DFT results

At the r²SCAN level, Co2AlSi (P4/mmm, No. 123) shows a V_zz at the Co nucleus of -1.50 ×10²¹ V/m², an asymmetry parameter η of the Co EFG tensor of 0.10, a magnitude of e²qQ/h at the Co site of 15.3 MHz, a highest pure quadrupole resonance frequency of cobalt of 3.27 MHz, a V_zz at the Al nucleus of -1.12 ×10²¹ V/m² and an asymmetry parameter η of the Al EFG tensor of 0.00.
At the r²SCAN level, ScMg4Zn5 (P4/mmm) shows a V_zz at the Sc nucleus of 0.77 ×10²¹ V/m², an asymmetry parameter η of the Sc EFG tensor of 0.00, a magnitude of e²qQ/h at the Sc site of 4.10 MHz and a highest pure quadrupole resonance frequency of scandium of 0.879 MHz.